DFT results

When BeCu<sub>2</sub>SnSeS<sub>3</sub> [P1] (pressure: 10 GPa) is calculated with HSE06 (remark: without LO-TO splitting), the highest zone-center phonon is 616 cm⁻¹.